First-principles data

According to r2SCAN+SOC, tetragonal Hf-Zr-Mo compound HfZrMo (space group I4mm) has a density of states within about 0.2 eV of the Fermi level of 1.399 states/eV per atom and a mean Fermi velocity of 3.156 10⁵ m/s.

At the DFT (PBEsol) level, CaYCu2Ge2 (space group P-3m1) shows a density of states within about 0.2 eV of the Fermi level of 0.554 states/eV per atom, a shear modulus (Hill average) of 41.13 GPa, a Young's modulus (Hill average) of 103.8 GPa, an elastic constant C11 of 168.1 GPa, an elastic constant C12 of 43.96 GPa and an elastic constant C13 of 59.30 GPa.

At the HSE06 hybrid DFT level, the (100) tetragonal Pd-Au compound Pd$_{4}$Au$_{5}$ surface (space group I4/mmm) (17.0-Å-thick slab) (remark: doubtful: it includes the strain energy of another functional's geometry) shows a surface energy of 1.4 J/m2.

At the AM05 level, the neutral H$_\text{i}$ defect in rhombohedral palladium sulfide (Pd$_{3}$S$_{8}$) (space group R$\bar{3}$) (33-site supercell) shows a density of states within about 0.4 eV of the Fermi level of 0.476 states/eV per atom.

According to HSE06 hybrid DFT, the (010) orthorhombic Ba-Ag-Ga compound BaAg$_{5}$Ga$_{2}$ surface (space group Immm) (11.3-Å-thick slab) has a work function of 3.5 eV.

At the r2SCAN meta-GGA level, orthorhombic barium manganese silicide (Ba$_{2}$MnSi$_{3}$) (space group Fmmm) shows an energy of formation of -0.4 eV/atom.

At the r2SCAN meta-GGA level, F substituting for O (site 2 of 2) in NaHgPO4 (space group Cmcm) (1 in 16) shows a lattice constant a of 5.844 Å, a lattice constant b of 9.417 Å, a lattice constant c of 6.618 Å, a mean distance from the doped site to its nearest neighbour of 1.632 Å and a change in volume per atom of 2.391 %.

At the BLYP level, monoclinic Sr$_{2}$Ag$_{2}$ZrSe$_{3}$S$_{2}$ (space group C2/m) (remark: doubtful: it includes the strain energy of another functional's geometry) shows an energy of mixing from Sr2Ag2ZrS5 and Sr2Ag2ZrSe5 in the C2/m structure of 9.982 meV/atom.

According to r2SCAN meta-GGA, the neutral Sc$_\text{Mg}$ defect in tetragonal Mg-Sc-Zn compound MgSc$_{2}$Zn (space group P4/mmm) (32-site supercell) (remark: doubtful: the result may have an error that comes from the set-up or the analysis) has a mean outward shift of the defect site's first shell of neighbours of -0.016 Å.

At the r2SCAN meta-GGA level, orthorhombic Zr-Hf-Ti-Pd compound Zr$_{3}$Hf$_{2}$TiPd$_{6}$ (space group Cmmm) shows a mean distance from Hf to its 8 nearest neighbours of 2.761 Å.

According to DFT-LDA, tetragonal Y-Ni-Al compound YNiAl$_{5}$ (space group P4/mmm) has an energy of formation of -0.5 eV/atom.

According to AM05, the (110) orthorhombic W-Mo-Co compound W$_{2}$MoCo$_{3}$ surface (space group Pmm2) (4.3-Å-thick slab) has a work function of 4.4 eV.

At the PET-MAD-S 1.6 (machine-learned potential) level, the neutral V$_\text{Ga}$ defect (site 1 of 6) in triclinic InGa$_{3}$TeSe$_{3}$ (space group P1) (32-atom host supercell, chemical potentials taken from the elemental phases) (remark: doubtful: it includes the strain energy of another functional's geometry) shows a defect formation energy of 2.1 eV.

At the AM05 level, monoclinic lanthanum gallium selenide (LaGaSe$_{2}$) (space group Pm) shows a calculated widest gap near the Fermi level of 0.326 eV and a calculated gap between filled and empty levels of 0.326 eV.

According to HSE06 hybrid DFT, the Cl$_\text{O}$ defect (site 5 of 5) in orthorhombic magnesium tin oxide (MgSn$_{2}$O$_{5}$) (space group Cmc2$_{1}$) (5% Cl substitution) has a calculated widest gap near the Fermi level of 3.155 eV and a calculated gap between filled and empty levels of 0.000 eV.

At the DFT (PBEsol) level, the neutral V$_\text{Ir}$ defect (next to 1 Co, 8 Ir and 3 Ni) in monoclinic Ir-Co-Ni compound Ir$_{6}$CoNi (space group C2/m) (32-atom host supercell, chemical potentials taken from the elemental phases) shows a defect formation energy of 1.9 eV.

According to r2SCAN meta-GGA, the N$_\text{O}$ defect (site 2 of 2) in tetragonal titanium tin oxide (TiSn$_{2}$O$_{6}$) (space group P4$_{2}$/mnm) (1-in-24 replacement) has a lattice constant a of 4.712 Å, a lattice constant c of 9.408 Å, a mean distance from the doped site to its 3 nearest neighbours of 2.085 Å and a change in volume per atom of 0.610 %.

At the HSE06 hybrid DFT level, the Ca$_\text{Ir}$ defect in rutile IrO$_{2}$ (1-in-8 replacement) shows a density of states within about 0.4 eV of the Fermi level of 0.328 states/eV per atom.

According to DFT-LDA, chalcopyrite CdGeAs$_{2}$ (space group I$\bar{4}$2d) (remark: doubtful: the k-points may have missed a band edge, or a crossing of bands) has a calculated widest gap near the Fermi level of 0.240 eV and a calculated gap between filled and empty levels of 0.240 eV. In experiments on it, the band gap is 0.53 eV (chalcopyrite, 298 K).

According to r2SCAN+rVV10+SOC, the P$_\text{As}$ defect in a sheet of Ni$_{5}$AsTe$_{2}$ (1-in-4 replacement) has a work function of 4.3 eV.

According to DFT (PBEsol), the S$_\text{B}$ defect in orthorhombic Mn$_{5}$B$_{2}$Ge (space group Fmmm) (1-in-8 replacement) has a density of states within about 0.4 eV of the Fermi level of 0.897 states/eV per atom, a spin polarisation near the Fermi level of 17.80 %, a net spin moment of the cell of 30.86 μB and a largest spin moment on one atom of 1.703 μB.

According to SOGGA, monoclinic cesium chromium sulfide (CsCr$_{5}$S$_{8}$) (space group C2/m) (remark: not the ground state) has a largest spin moment on one atom of 2.928 μB.

At the WC level, the (100) orthorhombic Au-Ag-Al compound AuAg$_{4}$Al surface (space group Cmmm) (7.8-Å-thick slab) shows a density of states within about 0.2 eV of the Fermi level of 0.368 states/eV per atom.

According to PET-MAD-S 1.6 (machine-learned potential), the neutral V$_\text{Ge}$ defect (site 5 of 5) in monoclinic tin germanide (SnGe$_{7}$) (space group C2/m) (supercell of 32 atoms, under germanium-rich conditions) (remark: doubtful: a label or description may not fit the structure that was computed) has a defect formation energy of 1.9 eV.

At the HISS level, Cl substituting for S (site 1 of 3) in La3CrAlS7 (space group P63) (1 in 14) shows a calculated widest gap near the Fermi level of 0.659 eV, a net spin moment of the cell of 9 μB and a largest spin moment on one atom of 4.004 μB.

According to r2SCAN meta-GGA, tetragonal hafnium nickel phosphide (HfNi$_{4}$P$_{2}$) (space group P4$_{2}$/mnm) has a lattice constant a of 6.871 Å and a lattice constant c of 3.532 Å.

According to HSE06@PBE, the (0001) α-quartz SiO$_{2}$ surface (5.5-Å-thick slab) has an electron affinity of 4.1 eV. Experimentally, SiO2 (amorphous) has an electron affinity of 0.9 eV (300 K, approximate).

According to r2SCAN meta-GGA, monoclinic gallium aluminum indium nitride (GaAlInN$_{3}$) (space group Cc) has a median energy of the optical transitions of 7.428 eV and an energy of mixing from GaAl2N3 and GaIn2N3 in the Cc structure of 16.86 meV/atom.

At the MACE-MPA-0 (machine-learned potential) level, Mg2CdHgSe4 (space group I-42m) shows a shear modulus (Hill average) of 15.19 GPa, a Young's modulus (Hill average) of 40.58 GPa, an elastic constant C11 of 53.58 GPa, an elastic constant C12 of 35.96 GPa, an elastic constant C13 of 35.20 GPa and an elastic constant C33 of 50.48 GPa.

According to GAM, tetragonal Zr-Co-Ag compound Zr$_{4}$CoAg (space group P4/mcc) has a calculated band gap of 0.0 eV.

According to SevenNet-0 (machine-learned potential), the neutral V$_\text{Zn}$ defect (site 1 of 2) in tetragonal Mn-Ni-Zn compound MnNiZn$_{6}$ (space group P4/mmm) (32-atom host supercell, chemical potentials taken from the elemental phases) has a defect formation energy of 0.6 eV.

According to DFT (PBEsol), the Y$_\text{Sr}$ defect in tetragonal Sr-Ni-Cu compound Sr$_{3}$Ni$_{4}$Cu$_{4}$ (space group I$\bar{4}$2m) (1-in-9 replacement) has a substitution energy of -0.6 eV.